a shorted capacitor of polar (Pca21) HfO2 (111) between Ru(0001) electrodes (6 cation planes thick, hcp Ru strained to fit the film, abrupt single-domain model, polarization counted from cubic fluorite, with 1/2 N added for each outermost cation at its top interface, polarized toward the top interface) was studied in RPBE on r2SCAN+rVV10 geometries (remark: not checked against measurements; includes any change in the interface's reconstruction), where its energy of the N-enriched interface relative to the stoichiometric one (N2 reservoir at 0 K, no corrections) equals -0.46 eV per N added.
Within PBEsol on r2SCAN+rVV10 geometries, the TaN/o-Hf0.5Zr0.5O2/TaN stack in short circuit ((001)-oriented Pca2_1 film, Ta-terminated (111) electrodes) (8 cation layers thick, ordered alloy, rock-salt TaN strained to match the film, abrupt interfaces, single domain, polarization referenced to cubic fluorite, 1/2 extra N per outermost cation at the top interface, polarization pointing toward that interface) (remark: not checked against measurements; an electrode reconstructed; the film became distorted at an interface; an electrode reconstructed in the reference capacitor; includes any change in the interface's reconstruction) is found to have an energy of the N-enriched interface relative to the stoichiometric one (N2 reservoir at 0 K, no corrections) of -3.04 eV per N added.
Within RPBE on r2SCAN+rVV10 geometries, a wurtzite AlN(0001) capacitor with short-circuited Pt(111) electrodes (8 cation planes thick, fcc Pt strained to fit the film, abrupt single-domain model, with 1/3 N added for each outermost cation at its top interface, polarized toward the top interface) (remark: not checked against measurements; an electrode reconstructed; an electrode reconstructed in the reference capacitor; includes any change in the interface's reconstruction) is found to have an energy of the N-enriched interface relative to the stoichiometric one (N2 reservoir at 0 K, no corrections) of 1.56 eV per N added.
Within LDA on r2SCAN+rVV10 geometries, a wurtzite Al0.67Sc0.33N(0001) capacitor with short-circuited W(110) electrodes (8 cation planes thick, ordered alloy with zigzag chains of the rarer cation, bcc W strained to fit the film, abrupt single-domain model, with 1 N added for each outermost cation at its top interface, polarized toward the top interface) (remark: not checked against measurements; includes any change in the interface's reconstruction) is found to have an energy of the N-enriched interface relative to the stoichiometric one (N2 reservoir at 0 K, no corrections) of -2.24 eV per N added.